First-principles data

Nb on Zr's site next to Sc on Zr's site in monoclinic ZrO2 in P21/c (charge +1, spin 1/2, about C1 symmetry, nucleus: Zr with 7 O at 2.04 to 2.27 Å, 2.18 Å from the atom with the most spin) was studied in HSE06 hybrid DFT (remark: a lower, rearranged state exists; the isotropic part is numerically unsure by about 3 MHz; the isotropic part lacks core polarization), where its principal ⁹¹Zr hyperfine value (smallest in size) equals 9.80 MHz, its principal ⁹¹Zr hyperfine value (middle in size) equals 10.4 MHz and its principal ⁹¹Zr hyperfine value (largest in size) equals 11.6 MHz.